DFT results

| Compound | Case | Method | Remark | Result |
|---|---|---|---|---|
| bare Ru(0001) slab | reaction Ru(EtCp)2 → C14H17Ru* + H* (by C-H scission; Ru(EtCp)2 = bis(ethylcyclopentadienyl)ruthenium) at a full inhibitor layer of (3-aminopropyl)triethoxysilane (bound by APTES → SiC9H22NO3* + ½ H2; 1.3 per nm²), less one molecule per cell,, 1.57 nm² supercell | r2SCAN+rVV10 | - | reacting C–H bond distance at the saddle point 1.49 angstrom; reacting H–Ru bond distance at the saddle point 1.69 angstrom; reacting C–Ru bond distance at the saddle point 2.10 angstrom |
| bare W(110) slab | reaction HfCp(NMe2)3 → C11H22HfN3* + H* (by C-H scission; HfCp(NMe2)3 = (cyclopentadienyl)tris(dimethylamido)hafnium) at a full inhibitor layer of (dimethylamino)dimethyl(octyl)silane (bound by SiMe2(nOct)(NMe2) → SiC11H26N* + CH3*; 1.3 per nm²), 1.48 nm² supercell | r2SCAN+rVV10 | an unconfirmed saddle | reacting C–H bond distance at the saddle point 1.65 angstrom; reacting H–W bond distance at the saddle point 1.85 angstrom; reacting C–W bond distance at the saddle point 2.49 angstrom |